At the RPBE//r²SCAN+rVV10 level, the reaction O-H* + CoCp2 → O-Co(C5H5)* + CpH (first ligand exchange) on α-cristobalite SiO2(101) with 4.9 single silanols per nm² (1.63 nm² cell) (remark: not checked against measurements; its electronic state is in doubt) shows a net reaction energy including product desorption, from separated reactants to separated products of 1.34 eV, a reaction energy from separated reactants to separated products, best site found of 1.13 eV and a desorption energy of the gaseous product of 0.52 eV.

At the DFT (r2SCAN) level, one iodine atom captured by a single vacancy in cubic Rh (Fm-3m) (exposed to HI and H2 at 1 bar each, equilibrium vacancy population, compound formation suppressed) (remark: not checked against measurements) shows a log₁₀ solubility of I (I/host atomic ratio) at 100 °C of -39.7, a log₁₀ solubility of I (I/host atomic ratio) at 400 °C of -24.3 and a log₁₀ solubility of I (I/host atomic ratio) at 800 °C of -17.0.